DFT results

- P-doped silica glass (PSG, atomic P/Si = 1/8, Si32P4O74 supercell), reaction P-O + HBr → P-Br + H-O of one molecule with one P-O bond, one 1.58 Å site chosen for low transition-state and product energies, attacked P having 4 O nearest neighbours, leaving O having 1 P and 1 Si, at an angle of 143° to the bond: r2SCAN on r2SCAN+rVV10 geometries (remark: not checked against measurements; the glass is a bond-switching model) relative energy ΔE of the reactant complex (free gas + empty glass = 0) 0.45 eV